DFT results

PBEsol predicts that Nb2RuB2 (P4/mnc) has a bulk modulus of 290 GPa.
HSE06 predicts that orthorhombic TlSrVO4 (P2_12_12_1, #19) has a minimum direct CB1–CB2 splitting near the CBM (HSE06, up to 5 eV) of 0.02 eV.